Calculated properties

- AgGa2Se4 [P-42m], In at the Ag position, substitution level 1/4: r2SCAN average DOS within approximately ±0.4 eV of the Fermi level 0.365 states/eV per atom
- MnGa [R-3m], Ti at the Mn position (site 1 of 3), substitution level 1/13: PBEsol average DOS within approximately ±0.4 eV of the Fermi level 0.842 states/eV per atom, spin polarization near the Fermi level 16.08 %, total magnetic moment per cell 19.24 μ_B, maximum site-projected spin moment 1.914 μ_B
- Sm2CN2O2 [P-3m1]: PBEsol V/N 14 A^3/atom
- LaAu2Zn2 [I4/mmm], In substituting for Zn, 1 in 10: r2SCAN-L average DOS within approximately ±0.4 eV of the Fermi level 0.566 states/eV per atom
- Bi4SnSiO10 [Cm]: TASK CBM effective mass 0.74 mₑ
- Sc2AgGa [Fm-3m], neutral vacancy on the Sc sublattice, 32-atom supercell: PBEsol average DOS within approximately ±0.4 eV of the Fermi level 0.825 states/eV per atom
- Ta3Ir [Pm-3n]: HSE06 average DOS within approximately ±0.4 eV of the Fermi level 0.292 states/eV per atom
- InNbO4 [P2/c], Cd at the Nb position, substitution level 1/4: DD-r2SCANH computed widest gap in the density of states around E_F 2.436 eV, computed energy of the lowest unoccupied state relative to the highest occupied state 1.202 eV, total magnetic moment per cell 3 μ_B, maximum site-projected spin moment 0.879 μ_B
- HgZn3SeTe3 [R3m], Al at the Hg position (site 2 of 2), 16.7% Al-doped: vdW-DF2 computed energy of the lowest unoccupied state relative to the highest occupied state 0.000 eV
- La4YCu5 [P4/mmm], (110)-oriented surface, 10.0-Å-thick slab: r2SCAN+SOC (remark: doubtful: it includes the strain energy of another functional's geometry) surface energy 0.8 J m-2
- BaNi2Ge [P63/mmc], Si substituting for Ge, 1 in 8: PBEsol average DOS within approximately ±0.4 eV of the Fermi level 0.708 states/eV per atom
- Fr3FeF6 [Fm-3m], (110)-oriented surface, 6.8-Å-thick slab: r2SCAN computed energy gap 2.9 eV
- HfZrTi2N4 [P4/mmm], neutral vacancy on the Hf sublattice, 32-atom supercell, elemental reference states: HSE06 (remark: doubtful: it includes the strain energy of another functional's geometry) ΔE_f 3.1 eV
- TlSbF6 [C2/m], (100)-oriented surface, 11.4-Å-thick slab: HSE12s electron affinity 3.8 eV
- Mg3Pb12Te2S10Se3 [Cm], close pair: HSE06 lattice parameter a 7.307 Å, b 12.65 Å, lattice parameter c 17.44 Å, shortest Te–Te distance 4.217 Å
- YAuO [P4/nmm], (100)-oriented surface, 3.8-Å-thick slab: r2SCAN ionization potential 5.9 eV